Calculated properties

crystal, space group, system, theory, remark, diffusion activation energy at constant vacancy concentration [eV]
ZrC, No. 225, "vacancy-mediated Hf diffusion, substitutional on the Zr site, paired with V_Zr", r2SCAN, this method missed its lab check; a lower resting form isn't counted; a lower path may be missing, 5.07
Ta2AlC, P63/mmc, "Pd migration by the vacancy mechanism, on Al's site, paired with a vacancy of Al", r2SCAN, this method missed its lab check, 0.89
TiN, Fm-3m, "Bi migration by the vacancy mechanism, on Ti's site, paired with a vacancy of Ti", optB86b-vdW on r²SCAN geometries, the same calculation in r2SCAN missed its lab check, 3.13
TaN, No. 189, "vacancy-mediated Be diffusion, substitutional on the Ta site, paired with V_Ta", RPBE on r²SCAN geometries, the same calculation in r2SCAN missed its lab check; may not be converged with the cell's size, 3.91